Calculated properties

HSE06//r²SCAN+rVV10 predicts that a-Si$_{3}$N$_{4}$ with mixed NH$_{2}$/NH termination (restructured, HCl uptake of 0.9 molecules nm⁻²) (lateral cell area of 1.16 nm²) (remark: a rebuilt layer, which a real surface needn't reach; one patch of a glass that a learned potential made; the starting surface has a lower form) has a shift of the vacuum level from the unmodified surface, relative to the potential deep in the slab of -0.10 eV.

RPBE on rescaled r²SCAN geometries predicts that a free-standing 1.24 nm thick (010) film of TiSi2 [Fddd] (with a the shortest axis and c the longest, 18 atomic layers, both faces Si-terminated and cut 0.72 Å above the next Ti layer, with 4.9 N atoms/nm² adsorbed in an ordered layer on the top face, 300 K, current along [10-1]) (remark: not checked against measurements; partly reconstructed from the ideal cut) has a width-normalised ballistic conductance for a chemical potential shift of -0.2 eV of 6.05 G₀/nm, a width-normalised ballistic conductance for a chemical potential shift of -0.1 eV of 5.67 G₀/nm, a width-normalised ballistic conductance for a chemical potential shift of +0.1 eV of 5.85 G₀/nm and a width-normalised ballistic conductance for a chemical potential shift of +0.2 eV of 6.12 G₀/nm.

LAK on r²SCAN geometries gives a Ga atom (bonded to 5 O; 3.29 Å from the defect) at an O vacancy holding one H (charge -1; as H on metal; the missing O was bonded to 1 In and 2 Ga; nearest metals Ga at 1.7 Å, Ga at 1.9 Å, In at 2.2 Å, In at 3.2 Å and Ga at 3.5 Å) in amorphous indium-gallium oxide (1:2 In:Ga) (remark: such values missed their lab check; a learned potential made the glass; the structure isn't a minimum in HSE06; metals trap two of the electrons, and in HSE06 such forms are almost never as stable as charge +1) a ⁷¹Ga NMR quadrupolar coupling parameter C_Q of 10.9 MHz.

LAK on r²SCAN geometries predicts that an O atom (bonded to 2 Ga and 2 Zn; 3.89 Å from the defect) at an O vacancy holding one H (charge +1; as H on metal; the missing O was bonded to 3 Ga; nearest metals Ga at 1.9 Å, Ga at 2.0 Å, Ga at 2.3 Å, Ga at 3.4 Å and Ga at 3.4 Å) in amorphous gallium-zinc oxide (5:1 Ga:Zn) (remark: such values missed their lab check; a learned potential made the glass) has a NQCC C_Q for ¹⁷O of 2.45 MHz.

PBEsol gives an ordered alloy with Y on 1 of 4 Al sites in AlN [P63mc] (wurtzite structure, neutral Al3YN4 cell of symmetry P3m1, Y fills whole (0001) planes) (remark: a plane has slipped, so the cell is no longer wurtzite) a mean a-axis lattice parameter in terms of the host cell of 3.207 Å and an average lattice constant ⟨c⟩ in terms of the host cell of 5.258 Å.

r²SCAN+rVV10 predicts that the etch step (*C)3Si• + CH3Cl(g) → (*C)3SiCl + CH3(g) (the dangling bond taking Cl from CH3Cl) on (0001) face of 4H-SiC with one hydrogen atom bonded to every surface silicon atom (periodic slab with a lateral area of 0.98 nm²) (remark: on the hexagonally stacked one of this polytype's two terraces; charges from the smooth valence density) has a Bader charge on the reacting Si in the TS of 2.24 e, a Bader charge on the reacting C in the TS of 0.06 e and a Bader charge on the reacting Cl in the TS of -0.38 e.

r2SCAN gives an extra Sc atom in fluorosilicate glass (SiOF) with 7% F (charge +2, mean over cells' lowest sites) (remark: the glass is a bond-switching model) a Q$_{B}$(Sc) of 1.69 e and a spin moment of the whole cell (N↑ − N↓) of 1 μB.

harmonic transition-state theory on rev-vdW-DF2 gives the reaction SiH3Cl* → SiH3* + Cl* on Si-terminated IrSi(011) (axes b < a < c) precovered with 4.4 PF3 per nm² (simulation cell of 1.57 nm² in the surface plane) (remark: this method missed its lab check on clean surfaces' barriers; only an estimate, as no saddle converged) a 200 °C forward rate constant, log10(k/s⁻¹) of 4.7, a 300 °C forward rate constant, log10(k/s⁻¹) of 5.6, a 400 °C forward rate constant, log10(k/s⁻¹) of 6.2 and a decadic logarithm of the reactive sticking coefficient at 300 °C in the absence of blocking by the layer of -7.5.